Calculated properties

r2SCAN on HSE06 geometries run on wurtzite GaN (space group P6₃mc), Rh interstitial, charge 0, spin 1/2, about C1 symmetry, nucleus: Ga with 4 N at 1.85 to 1.95 Å, 3.52 Å from the atom with the most spin finished: C_Q(⁶⁹Ga) = -16.0 MHz, Voronoi spin population of the atom = 0.012 electrons
PBEsol on HSE06 geometries run on wurtzite AlN (space group P63mc), Ga on Al's site next to Li on Al's site, charge 0, spin 1, about Cs symmetry, nucleus: Ga with 4 N at 1.92 to 1.95 Å, part of the defect, 3.17 Å from the atom with the most spin finished: C_Q(⁶⁹Ga) = 11.7 MHz, Voronoi spin population of the atom = 0.000 electrons
hybrid DFT (HSE06) run on beta-Ga2O3 (space group C2/m), Al on Ga's site next to Zn on Ga's site, charge 0, spin 1/2, on the Ga site with 4 O at a mean 1.84 Å and the Ga site with 6 O at a mean 2.00 Å, about C1 symmetry, nucleus: Ga with 4 O at 1.81 to 1.91 Å, 1.91 Å from the atom with the most spin finished: C_Q(⁶⁹Ga) = 29.4 MHz, η_Q = 0.74, Voronoi spin population of the atom = -0.006 electrons, l = 0 projected spin population in the atom's PAW sphere = -0.004 electrons, integrated p spin density inside the atomic PAW sphere = -0.009 electrons, d-orbital spin population in the atom's PAW sphere = 0.003 electrons
hybrid DFT (HSE06) run on alpha-Al2O3 (space group R-3c), Ga on Al's site next to interstitial O, charge +1, spin 1/2, about C1 symmetry, nucleus: Ga with 5 O at 1.82 to 2.07 Å, part of the defect, 2.5 Å from the atom with the most spin finished: C_Q(⁶⁹Ga) = 23.5 MHz, η_Q = 0.42, Voronoi spin population of the atom = -0.003 electrons, l = 0 projected spin population in the atom's PAW sphere = -0.001 electrons, integrated p spin density inside the atomic PAW sphere = -0.002 electrons, d-orbital spin population in the atom's PAW sphere = -0.001 electrons
r2SCAN on HSE06 geometries run on rock-salt MgO, defect pair of a Ga atom occupying a Mg lattice site and a Ga atom occupying a Mg lattice site, charge +1, spin 1/2, about C2v symmetry, nucleus: Ga with 6 O at 2.03 to 2.04 Å, part of the defect, 3.07 Å from the atom with the most spin (remark: this charge is never the stable one) finished: C_Q(⁶⁹Ga) = 2.66 MHz, Voronoi spin population of the atom = 0.007 electrons
DD-PBE0 on HSE06 geometries run on alpha-quartz SiO₂, defect pair of a Ga atom occupying a Si lattice site and the Li interstitial, charge +1, spin 1/2, about C1 symmetry, nucleus: Ga with 4 O at 1.74 to 1.93 Å and 1 Li at 2.63 Å, part of the defect, 1.93 Å from the atom with the most spin (remark: HSE06, which gave the structure, may spread the hole too far) finished: C_Q(⁶⁹Ga) = -46.6 MHz, Voronoi spin population of the atom = -0.005 electrons
PBEsol on HSE06 geometries run on HfZrO4 (space group Pc), Ga on Hf's site next to N on O's site, polar orthorhombic phase, Hf and Zr in alternate (001) planes, charge +3, spin 1/2, on the O site with 1 Hf and 2 Zr at a mean 2.11 Å, about C1 symmetry, nucleus: Ga with 4 O at 1.84 to 1.97 Å and 1 N at 1.93 Å, part of the defect, 1.93 Å from the atom with the most spin finished: C_Q(⁶⁹Ga) = -31.3 MHz, Voronoi spin population of the atom = 0.026 electrons